DFT results

An N atom (in C8H18N2W; bonded to C and W) of the adsorbed product of the step O-H* + O-W(NtBu)2(NMe2)* → (O)2W(NtBu)2* + HNMe2 (earlier: W(NtBu)2(NMe2)2 binds at O-H and loses NMe2 as HNMe2) on non-crystalline InGaZnO<sub>4</sub> carrying 6.9 OH per nm² of surface (coverage 0.86 per nm²) was studied in HSE06 ΔSCF on r²SCAN+rVV10 geometries (remark: not checked against measurements; one small patch, and a learned potential made the glass; the surface is metastable, as it has a lower form; the product may have lower forms), where its core-level N 1s binding-energy shift (relative to N bonded to C and W in gaseous W(NtBu)2(NMe2)2) equals 0.01 eV.
Within PBEsol ΔSCF on r²SCAN+rVV10 geometries, an N atom (in C8H26N4Sn; bonded to H, 2 C and Sn; donating an H bond to O; N-C 1.46 Å, N-Sn 2.30 Å) of reacted Sn(NMe2)4 (turned into C8H26N4Sn (with H2 from the slab, on Ge)) on Si0.5Ge0.5(100), with OH on each dimer's Si and H on its Ge, on alternate sides of the row (coverage 0.82 per nm²) (remark: not checked against measurements; one random arrangement of the alloy; other products may be lower) is found to have a core-level N 1s binding-energy shift (relative to N bonded to 2 C and Sn in gaseous Sn(NMe2)4) of 0.34 eV.
Within HSE06 ΔSCF, an N atom (bonded to 3 Si at 1.78 to 1.80 Å; 2.8 Å from the defect's centre; 1.0 Å into the 4H-SiC from the interface at the C face (000-1) of 4H-SiC) at interstitial H (charge -1; 0.5 Å into the amorphous SiO2 from the interface at the C face (000-1) of 4H-SiC) in a stack of nitrided SiO<sub>2</sub> film on the polar 4H-SiC surfaces (remark: atoms' shifts narrowly missed their lab check; one small model of the interface; its carriers may lie in a trap of the stack's own; the H stays a proton, with its electrons on the stack's own atoms) is found to have a core-level N 1s binding-energy shift (relative to the same atom without the defect) of -0.63 eV.
An N atom (in CH5InN; bonded to 2 H and In; accepting an H bond from O) of the adsorbed product of the step O-InMe2* + NH3 → O-InMe(NH2)* + CH4 (earlier: InMe3 binds at O-H and loses Me as CH4) on OH-terminated α-cristobalite SiO<sub>2</sub>(101) bearing 4.9 single Si–OH groups per square nanometer (coverage 0.61 per nm²) was studied in r²SCAN ΔSCF on r²SCAN+rVV10 geometries (remark: not checked against measurements; the product may have lower forms), where its core-level N 1s binding-energy shift (relative to N bonded to 3 H in gaseous NH3) equals -1.18 eV, its initial-state part of the N 1s shift (relative to N bonded to 3 H in gaseous NH3) equals 1.11 eV and its final-state (screening) part of the N 1s shift (relative to N bonded to 3 H in gaseous NH3) equals -2.29 eV.
An N atom (in C4H12NSi; bonded to 2 C and Si) of the adsorbed product of the step O-H* + SiH2(NEt2)2 → O-SiH2(NEt2)* + HNEt2 on hydroxylated wurtzite ZnO(10-10), with 3.0 terminal OH, 3.0 bridging OH and 3.0 H2O per nm² (coverage 0.75 per nm²) was studied in HSE06 ΔSCF on r²SCAN+rVV10 geometries (remark: not checked against measurements; the product may have lower forms), where its core-level N 1s binding-energy shift (relative to N bonded to 2 C and Si in gaseous SiH2(NEt2)2) equals -0.76 eV.
An N atom (bonded to 4 Ga at 1.95 to 2.00 Å; 3.1 Å from the defect's centre; 6.2 Å into the GaN from the interface at the N face (000-1) of GaN) at an N vacancy (charge 0; spin moment 1 μB; 6.2 Å into the GaN from the interface at the N face (000-1) of GaN) in a stack of pseudomorphic Al0.25Ga0.75N on GaN(0001) was studied in r²SCAN ΔSCF on HSE06 geometries (remark: atoms' shifts narrowly missed their lab check; one small model of the interface; the alloy is an ordered stand-in; the mean of any spin-split line), where its core-level N 1s binding-energy shift (relative to the mean line inside the GaN without the defect) equals 0.00 eV.
An N atom (in CH3N; bonded to C, and to 3 W of the surface) of the adsorbed product of the step NMe2* → NMe* + CH3* (earlier: NMe2 is adsorbed alone) on pristine W(110) (coverage 0.88 per nm²) was studied in PBEsol ΔSCF on r²SCAN+rVV10 geometries (remark: not checked against measurements; the product may have lower forms), where its core-level N 1s binding-energy shift (relative to N bonded to H and 2 C in gaseous HNMe2, after adding the adsorbate-free surface's work function) equals -2.28 eV.
An N atom (bonded to 2 H and C, and to La of the surface; donating 2 H bonds to O) of intact adsorbed aniline on bare hexagonal La2O3(0001) (coverage 0.83 per nm²) was studied in HSE06 ΔSCF on r²SCAN+rVV10 geometries (remark: not checked against measurements; a little less sure, as it converged slowly), where its core-level N 1s binding-energy shift (relative to N bonded to 2 H and C in gaseous aniline) equals -1.15 eV.
Within HSE06 ΔSCF on r²SCAN+rVV10 geometries, an N atom (in C2H6N; bonded to H and 2 C, and to Al of the surface) of reacted Sn(NMe2)4 (split into C4H12N2Sn (on Al and N), C2H6N (on Al and N) and C2H6N (on Al)) on bare AlN (10-10) substrate (coverage 0.59 per nm²) (remark: not checked against measurements; other products may be lower) is found to have a core-level N 1s binding-energy shift (relative to N bonded to 2 C and Sn in gaseous Sn(NMe2)4) of 1.92 eV.